r2SCAN+rVV10 run on Y₄C₅(010) (Pbam)/CsCl(110) (Pm3̄m) interface finished: shortest interatomic distance across the interface = 2.74 Å
r2SCAN+rVV10 run on Cu₂ZnSiS₄(010) (Pmn2₁)/CaPtO₃(010) (Cmcm) interface finished: shortest interatomic distance across the interface = 3.06 Å, interfacial dipole = 1.42 eV
r2SCAN+rVV10 run on ErMg(110) (Pm3̄m)/ZnSnF₆(011̄2) (R3̄) interface finished: shortest interatomic distance across the interface = 1.95 Å, interfacial dipole = -2.55 eV
r2SCAN+rVV10 run on Pb(111) (Fm3̄m)/Li₂O(111) (Fm3̄m) interface finished: shortest interatomic distance across the interface = 3.01 Å, interfacial dipole = 0.834 eV
r2SCAN+rVV10 run on WSi₂(101) (I4/mmm)/La₂O₂Te(101) (I4/mmm) interface finished: shortest interatomic distance across the interface = 3.06 Å, interfacial dipole = 2.11 eV
r2SCAN+rVV10 run on LaAlO₃(011̄2) (R3̄c)/CaWO₄(001) (I4₁/a) interface finished: shortest interatomic distance across the interface = 2.24 Å
r2SCAN+rVV10 run on Fm-3m Ca(110) on Pnma YScO3(100) finished: shortest interatomic distance across the interface = 2.18 Å, interfacial dipole = 0.449 eV
r2SCAN+rVV10 run on TiRu(110) (Pm3̄m)/Bi₂Sn₂O₇(110) (Fd3̄m) interface finished: shortest interatomic distance across the interface = 1.85 Å, interfacial dipole = 0.238 eV
r2SCAN+rVV10 run on TaB₂(101̄2) (P6/mmm)/BP(110) (F4̄3m) interface finished: shortest interatomic distance across the interface = 1.88 Å, interfacial dipole = -1.15 eV
r2SCAN+rVV10 run on LaAlO₃(110) (Pm3̄m)/SiC₂N₄(110) (Pn3̄m) interface finished: shortest interatomic distance across the interface = 1.61 Å, interfacial dipole = 0.0665 eV
r2SCAN+rVV10 run on TaO₂(110) (P4₂/mnm)/ZrSiO₄(110) (I4₁/amd) interface finished: shortest interatomic distance across the interface = 2.07 Å, interfacial dipole = 0.242 eV
r2SCAN+rVV10 run on LiZn(110) (Fd3̄m)/La₂Zr₂O₇(110) (Fd3̄m) interface finished: shortest interatomic distance across the interface = 1.84 Å, interfacial dipole = 0.959 eV
r2SCAN+rVV10 run on Be(0001) (P6₃/mmc)/Bi₂Te₃(0001) (R3̄m) interface, coincidence cell 2 finished: shortest interatomic distance across the interface = 2.68 Å, interfacial dipole = 0.684 eV
r2SCAN+rVV10 run on Zr(0001) (P6₃/mmc)/C(110) (Fd3̄m) interface, coincidence cell 4 finished: shortest interatomic distance across the interface = 2.14 Å
r2SCAN+rVV10 run on PrH₂(111) (Fm3̄m)/Cu₃TaTe₄(110) (P4̄3m) interface finished: shortest interatomic distance across the interface = 1.58 Å, interfacial dipole = -0.835 eV
r2SCAN+rVV10 run on Au(100) (Fm3̄m)/BaPbO₃(121) (Imma) interface finished: shortest interatomic distance across the interface = 2.11 Å, interfacial dipole = -0.420 eV
r2SCAN+rVV10 run on Ni(100) (Fm3̄m)/Zr₃GeO₈(001) (I4̄2m) interface finished: shortest interatomic distance across the interface = 1.96 Å, interfacial dipole = 0.633 eV
r2SCAN+rVV10 run on Ti(0001) (P6₃/mmc)/ZrMo₂O₈(201̄) (C2/c) interface finished: shortest interatomic distance across the interface = 1.93 Å, interfacial dipole = -0.789 eV
r2SCAN+rVV10 run on Ta₂C(0001) (P3̄m1)/CaNb₂O₆(010) (Pbcn) interface finished: shortest interatomic distance across the interface = 2.07 Å, interfacial dipole = 0.691 eV
r2SCAN+rVV10 run on Fm-3m TiN(100) on R-3m Ge4As2Te7(0001) finished: shortest interatomic distance across the interface = 3.07 Å, interfacial dipole = -1.41 eV
r2SCAN+rVV10 run on GaN(101̄0) (P6₃mc)/SiC(111)B (F4̄3m) interface finished: shortest interatomic distance across the interface = 1.61 Å
r2SCAN+rVV10 run on P-3m1 TiSe2(0001) on P212121 ZnO2H2(010) finished: shortest interatomic distance across the interface = 2.64 Å, interfacial dipole = -0.572 eV
r2SCAN+rVV10 run on Co₂Si(001) (Pnma)/Nb₂O₅(100) (C2/c) interface finished: shortest interatomic distance across the interface = 1.88 Å, interfacial dipole = -0.178 eV
r2SCAN+rVV10 run on ZrGe(001) (Pnma)/InSiTe₃(0001) (P3̄1m) interface finished: shortest interatomic distance across the interface = 2.67 Å, interfacial dipole = -0.680 eV